Calculated properties

We ran r2SCAN+rVV10 on LuOBr (R-3m) and found that its electron effective mass is 1.30 electron masses.
When Rb3La3ZrSe8 (R-3m) is calculated with r2SCAN+rVV10, the distance to the next valence band is 0.00 eV.
When HfTi4Zn (P4/mmm) is calculated with DFT-r2SCAN, the magnetic moment is 0.0 μB per atom.
When La2Ni5Ir5 (Pmmm) is calculated with DFT-r2SCAN, the states at the Fermi level per eV per atom of its element (La 5d) is 0.18, the states at the Fermi level per eV per atom of its element (La 4f) is 0.070, the states at the Fermi level per eV per atom of its element (Ni 3d) is 0.80 and the states at the Fermi level per eV per atom of its element (Ir 5d) is 0.86.
We ran r2SCAN+SOC on K4AsH (C2/c) and found that its r2SCAN gap with the coupling is 0.88 eV.
When Sc3MgO (Pm) is calculated with DFT-r2SCAN, the formation energy is -1.2 eV per atom.
When Ba2GaGeAs (Pmmn) is calculated with r2SCAN+rVV10, the field gradient Vzz (As) is 14.2 ×10²¹ V/m², the field gradient's asymmetry (As) is 0.68, the quadrupole coupling size (As) is 107 MHz and the highest NQR line (As) is 57.2 MHz.
We ran DFT-r2SCAN on Tl2CrV2Se6 (C2/m) and found that its nearest neighbours (V–Se) is 2.50 Å, its nearest neighbours (Cr–Se) is 2.51 Å and its nearest neighbours (Tl–Se) is 3.20 Å.